Compound, Case, Functional, Wiberg bond index (WBI) for the Ga-P bond to the departing group, IAO net charge q(Ga) of the central atom [e], net atomic charge of the leaving P from IAO population analysis [e]
third transition state for Ga–P bond cleavage in Ga(OH)2(H2O)-PH2 (GaP cluster model) by HCl in water, "3 further explicit waters, etchant at 1 mol/L, its parts already together, a path on which the metal first binds the new group; at this point: Ga-P breaks", ωB97M-V/SMD//B3LYP-D4, 0.23, 1.14, 0.14